Compound & Case & Theory & Remark & Energy relative to 0.75 perovskite SrHfO3 + 0.25 perovskite SrSnO3 [meV per formula unit] \\
\hline
perovskite (SrHfO$_{3}$)_8 containing 2 substitutional Sn at Hf positions & single SQS, relaxed to zero stress & GGA-PBEsol & not checked against measurements & -23.6 \\